{"formula": "In₂Rh", "sg": "P4/mmm", "xc": "DFT (PBEsol)", "remark": "without LO-TO splitting", "maximum zone-center phonon frequency (no LO-TO splitting) [1/cm]": 214}
{"formula": "Ti3Mg5", "sg": "Pmmm", "case": "on the lattice of Ti3In5", "xc": "DFT (r2SCAN)", "remark": "without LO-TO splitting", "maximum zone-center phonon frequency (no LO-TO splitting) [1/cm]": 299}
{"formula": "ordered Hg₀.₈Cd₀.₂Se₀.₂Te₀.₈", "sg": "R3m", "case": "+1.2% shear strain between [11-20] and [0001]", "xc": "DFT (PBEsol)", "wavenumber of the lowest-lying optical phonon at the Brillouin zone centre (negative if imaginary) [1/cm]": 15.96}
{"formula": "Mn₂Sr₂OSe₂F₂", "sg": "I4/mmm", "xc": "DFT-LDA", "remark": "doubtful: it includes the strain energy of another functional's geometry", "E_form [eV atom⁻¹]": -2.2}
{"formula": "PdPbF6", "sg": "R-3", "case": "+2% biaxial strain in the (0001) plane, other dimensions held", "xc": "GW (G₀W₀@HSE06)", "theoretical VBM–CBM gap [eV]": 5.3}
{"formula": "AlB2-type tungsten diboride", "sg": "P6/mmm", "xc": "TPSS", "D(E) averaged from about 0.4 eV below to about 0.4 eV above E_F [states/eV per atom]": 0.434}
{"formula": "SrLaLiSSe2", "sg": "Cmcm", "xc": "PET-OMAD-S (machine-learned potential)", "G_VRH [GPa]": 14.94, "modulus of elasticity (Hill average) [GPa]": 39.82, "isotropic Poisson ratio (VRH)": 0.332, "speed of sound (longitudinal, polycrystalline) [km s⁻¹]": 3.575, "shear sound speed (polycrystalline) [km s⁻¹]": 1.792, "elastic Debye temperature θ_D [K]": 204.2}
{"formula": "ordered Na₀.₅Li₀.₅BeAs", "sg": "P3̄m1", "xc": "DFT (PBEsol)", "total (electronic + ionic) dielectric constant": 16}